DFT results

Task: estimate the LDA result for W2HfS6 (P-31m, trigonal).
Answer: electronic DOS in a window of about ±0.2 eV centered on the Fermi energy 0.455 states/eV per atom

Task: estimate the r²SCAN result for La2AgAl7 (P4mm) (remark: doubtful: the average over energy may be far from the value at the Fermi level itself, and can even change the other way).
Answer: electronic DOS in a window of about ±0.2 eV centered on the Fermi energy 0.344 states/eV per atom

Task: estimate the LDA result for Zn2LaBaSb2 (P-3m1, trigonal).
Answer: electronic DOS in a window of about ±0.2 eV centered on the Fermi energy 0.602 states/eV per atom

Q: What does LDA give for Zn2Ba2SiGe (P-6m2, hexagonal) (on the lattice of Ba2Zn2SiSn)?
A: The electronic DOS in a window of about ±0.2 eV centered on the Fermi energy is 0.268 states/eV per atom.

Task: estimate the TPSS result for RuZr2 (P-3m1, trigonal) (on the lattice of Ta2Ru).
Answer: electronic DOS in a window of about ±0.2 eV centered on the Fermi energy 1.075 states/eV per atom

Task: estimate the r²SCAN result for ScCaSe2 (P4/mmm, tetragonal) (on the lattice of CaYSe2).
Answer: electronic DOS in a window of about ±0.2 eV centered on the Fermi energy 0.484 states/eV per atom and mean magnitude of the group velocity on the Fermi surface 4.912 10⁵ m/s

Task: estimate the vdW-DF-cx result for Rh3NiGa2 (P-3m1) (+1.5% shear strain between [0001] and [11-20]).
Answer: electronic DOS in a window of about ±0.2 eV centered on the Fermi energy 0.971 states/eV per atom, spin polarization near E_F -27.40 % and largest local magnetic moment (spin contribution) 0.476 μ_B

Q: What does r²SCAN give for TaTiAl (P4/nmm, tetragonal) (on the lattice of MgTiTa)?
A: The electronic DOS in a window of about ±0.2 eV centered on the Fermi energy is 1.092 states/eV per atom, the direction-averaged Drude plasma frequency is 4.500 eV, the basal-plane Drude plasma energy ħω_p is 5.250 eV, the ω_p ∥ c is 2.368 eV, the direction-averaged ρλ is 9.447 10⁻¹⁶ Ω m² and the ρλ perpendicular to the c-axis is 7.009 10⁻¹⁶ Ω m².